DFT results

When Li$_{2}$BaSrSb$_{2}$ [#115] is calculated with r²SCAN, the harmonic mean of the directional hole effective masses is 1.125 mₑ. When NbTa3 [P42/mmc] (on the lattice of NbW3) is calculated with HSEsol+SOC, the density of states within about 0.2 eV of the Fermi energy is 0.686 states/eV per atom. When Rb$_{2}$HgGeSe$_{4}$ [#82] is calculated with r²SCAN, the average volume per atom is 32.5 Å³/atom. When TaNbAu [#129] is calculated with r2SCAN+SOC, the density of states within about 0.2 eV of the Fermi energy is 0.702 states/eV per atom.